Computed values

| Formula | System | Method | Remark | Mean CN_eff(In) | Average length of the bonds formed by indium [Å] | Average Bader charge on the indium atoms [e] | In–In nearest-neighbour separation [Å] | Minimum In–oxygen vacancy separation [Å] | Change in bond vectors far from the dopant atoms (mean) [Å] |
|---|---|---|---|---|---|---|---|---|---|
| freestanding (001)-oriented ZrO₂ thin film 6 cation layers thick, cut from the ferroelectric orthorhombic Pca2_1 phase | polar axis c, each 1 by 2 cell of 53 Å² takes up 2 OH⁻ on the positive face and as many H⁺ on the negative, and has 1 O vacancy plus mid-film doping with 2 In for Zr | r2SCAN+rVV10 | not checked against measurements | 5.65 | 2.178 | 1.96 | 3.37 | 2.00 | 0.14 |